Formula, Space group, Method, Result
BiScO3, C2/c, r²SCAN, bulk modulus 98 GPa
Ti2O3, #2, r2SCAN+U, mean Bader basin volume (Ti) 8.3 Å³; mean Bader basin volume (O) 12.6 Å³
WPt2Ag, #123, r²SCAN, formation energy -0.21 eV per atom
CsKZrCl6, P-31c, r2SCAN+rVV10, quadrupole coupling size (K) 1.52 MHz; highest NQR line (K) 0.759 MHz; field gradient Vzz (Zr) -0.20 ×10²¹ V/m²; field gradient's asymmetry (Zr) 0.00; quadrupole coupling size (Zr) 0.855 MHz; highest NQR line (Zr) 0.257 MHz